sinoite (Si$_2$N$_2$O), neutral missing O atom, cell size N$_{atoms}$ = 30; r²SCAN; calculated widest gap near the Fermi level 4.880 eV; calculated gap between filled and empty levels 4.880 eV
LiYCu$_4$ (space group F-43m, No. 216), Cd substituting for Cu, 1-in-16 replacement; PBEsol; substitution energy 0.23 eV
rock-salt InN, (001) slab, 7.1 Å slab; PBE+SOC (remark: doubtful: it includes the strain energy of another functional's geometry); surface energy 0.79 J/m²
Se (space group P3$_1$21, No. 152), Cl on a lattice site, with 11.1% chlorine; PBE+D3(BJ); lattice constant c 5.145 Å; mean distance from the doped site to its 2 nearest neighbours 2.817 Å; change in volume per atom 0.767 %
ordered Ga$_{0.5}$Al$_{0.5}$BN$_2$ (space group P3m1, No. 156), (11-20) slab, 4.3 Å slab; RPBE (remark: doubtful: it includes the strain energy of another functional's geometry); surface energy 0.82 J/m²
GaBAs2 (space group R3m), Sn substituting for Ga, 1 in 7; PBEsol; lattice constant a 3.706 Å; lattice constant c 18.66 Å; mean distance from the doped site to its 4 nearest neighbours 2.535 Å; change in volume per atom 1.791 %
corundum-type In$_2$O$_3$, (0001) slab, 9.7 Å slab; PBEsol; surface energy 1.20 J/m²
LaRh$_3$B$_2$ (space group P6/mmm, No. 191), neutral missing La atom, 36-atom supercell, elemental reference states; r2SCAN+SOC (remark: doubtful: it includes the strain energy of another functional's geometry); formation energy 2.62 eV
ZrWN$_2$ (space group P-6m2, No. 187), (11-20) slab, 3.7 Å slab; PBE; work function 3.04 eV
SrBiS$_2$F (space group P4/nmm, No. 129), isolated sheet, 1 monolayer; SevenNet-l3i5+D3(BJ) (machine-learned potential); formation energy -1.86 eV per atom
Cs$_4$PdPtC$_4$ (space group P-3m1, No. 164), Co substituting for Pd, 1-in-4 replacement; PBE (remark: doubtful); net spin moment of the cell 1.001 μB
Ta5NbN3 (space group Cm); PBE; mean distance from N to its 6 nearest neighbours 2.165 Å
spinel CdGa2O4 (space group Fd-3m), neutral Cd vacancy, 28-atom cell; LDA; net spin moment of the cell 2 μB; largest spin moment on one atom 0.503 μB
ordered Sn$_{0.5}$Si$_{0.5}$O$_2$ (space group Cmmm, No. 65); PBE; volume 10.2 Å³ per atom
B20 NiSi (space group P2$_1$3, No. 198), (001) slab, 13.4 Å slab; PBEsol; surface energy 1.05 J/m²
ordered Hf$_{0.75}$Zr$_{0.25}$N (space group Imm2, No. 44); PBE; density of states within about 0.2 eV of the Fermi level 0.254 states/eV per atom